Task: estimate the r2SCAN result for monoclinic Zn<sub>3</sub>Ga<sub>13</sub> [Cm, #8].
Answer: mean Bader charge on zinc atoms 0.01 e and mean Bader charge on gallium atoms 0.00 e

Task: estimate the r2SCAN+rVV10 result for triclinic C<sub>12</sub>H<sub>17</sub>NO<sub>5</sub>S [P-1, #2].
Answer: mean Bader charge on carbon atoms 0.21 e, mean Bader charge on hydrogen atoms 0.14 e, mean Bader charge on oxygen atoms -1.28 e, mean Bader charge on nitrogen atoms -1.14 e and mean Bader charge on sulfur atoms 2.63 e

Task: estimate the r2SCAN+rVV10 result for Tl3Dy3HfS8 [R-3m].
Answer: mean Bader charge on thallium atoms 0.65 e, mean Bader charge on dysprosium atoms 1.94 e, mean Bader charge on hafnium atoms 2.26 e and mean Bader charge on sulfur atoms -1.25 e

Q: What does r2SCAN give for half-Heusler ScPdSb?
A: The mean Bader charge on scandium atoms is 1.63 e, the mean Bader charge on palladium atoms is -1.14 e and the mean Bader charge on antimony atoms is -0.49 e.